crystal, symmetry, method, result
ZnMnO2, I-42d, r2SCAN+U, G 31.9 GPa; modulus of elasticity 88.7 GPa; Poisson coefficient 0.39; crystallographic density Dx 5.05 g cm⁻³; bulk modulus under hydrostatic loading 133 GPa; universal anisotropy 1.8
orthorhombic Bi1 In1 Sn1 Sr1, Pmmm, r2SCAN+rVV10, free-carrier plasma energy without interband screening 6.42 eV; minimum unscreened plasma energy over polarizations 5.22 eV; ħω of the lowest plasmon 11.67 eV; plasmonic FOM (−Re ε/Im ε) at 633 nm 0.97; solar-weighted absorptance of an optically thick sample 23 %; daylight transmittance of a 10 nm film 21 %
orthorhombic Ca1 In5, Cmmm, DFT (r2SCAN), In–In nearest-neighbor distance 3.19 Å; first-neighbor distance r(Ca–In) 3.34 Å
triclinic C16H26O2S2, P-1, hybrid DFT (HSE06), computed Eg 4.6 eV